Task: estimate the MACE-MPA-0 (machine-learned potential) result for monoclinic InGa₂NAsP (Pm) (ordered, space group Pm, 56% unlike pairs).
Answer: energy difference ΔE with respect to the Pm arrangement having 67% dissimilar-atom pairs -2.929 meV atom⁻¹

Task: estimate the HSE06 result for monoclinic GeBiSbSe₄ (Pm) (ordered, space group Pm, 56% unlike pairs) (remark: doubtful: it includes the strain energy of another functional's geometry).
Answer: energy difference ΔE with respect to the Pm arrangement having 67% dissimilar-atom pairs -3.694 meV atom⁻¹